Simulation summary

r²SCAN gives molybdenum diffusing by the vacancy mechanism in scandium trialuminide (Al₃Sc) (Pm-3m) (replacing aluminum, with an aluminum-site vacancy as its partner) (remark: not checked against measurements; activation energies built on it missed their lab check) an E_m (3D) of 2.03 eV and a highest transition-state energy among the impurity hops, referenced to the ground-state impurity–vacancy complex of 2.03 eV.
HSE06 predicts that Au₂BaSb₂ (P2₁/m) (at the r2SCAN equilibrium geometry, lattice constants ordered b < a < c) (remark: without dispersion, so weakly bound layers or chains may lie too far apart) has a v_F (Fermi-surface average) of 8.28 ×10⁵ m/s.
RPBE on rescaled PBEsol geometries gives the step along [1-11] on the (110) surface of elemental tantalum (Ta) (Im-3m) (non-reconstructed (5 4 -1) vicinal slab, 1 ML step height, 12.1 Å terrace width) (remark: the same calculation in r2SCAN+rVV10 missed its lab check) a ledge formation energy per edge repeat unit of 452 meV and a step line energy of 156.2 meV/Å.
scalar-relativistic ωB97M-V predicts that a pair of neutral Ar and Sn atoms in vacuum (lowest state found, referenced to the free atoms) (remark: not checked against measurements) has an interaction energy ΔE_int at 2 Å of 3.651 eV, an interaction energy ΔE_int at 2.2 Å of 1.704 eV, an interaction energy ΔE_int at 2.4 Å of 0.761 eV, an interaction energy ΔE_int at 2.6 Å of 0.305 eV, an interaction energy ΔE_int at 2.8 Å of 0.091 eV and an interaction energy ΔE_int at 3 Å of -0.003 eV.